Calculated properties

Task: estimate the vdW-DF3-opt2 result for the (010) surface of Sr2CuGe2 (space group C2/m) (8.7 Å film).
Answer: work function 3.12 eV